{"compound": "TiSnO4", "space_group": "I-4m2", "method": "rigid-ion Morse (force field)", "mixing energy relative to TiO2 and SnO2 in the I41/amd structure [meV atom⁻¹]": 12.22}
{"compound": "orthorhombic TiSn3O8", "space_group": "C222, #21", "method": "r2SCAN+D3(BJ)-ATM", "mixing energy relative to TiO2 and SnO2 in the I41/amd structure [meV atom⁻¹]": 18.14}